Calculated properties

[rev-vdW-DF2 on r2SCAN+rVV10 geometries] hydrogen-free a-SiOC containing 9 at.% carbon (Si42C10O64 cell), reaction Si-C + NH3 → Si-NH2 + H-C of one molecule with one Si-C bond, at one 1.97 Å bond picked as typical, with the attacked Si bonded to 3 O and 1 C, and the leaving C to 4 Si at angles of 100°, 110° and 111° to the bond (remark: the same calculation in r2SCAN+rVV10 missed its lab check on reaction energies; the glass is a bond-switching model; other bonds change too): net reaction energy E_rxn (reference: molecule in vacuum and empty glass matrix, negative values favorable) = 0.37 eV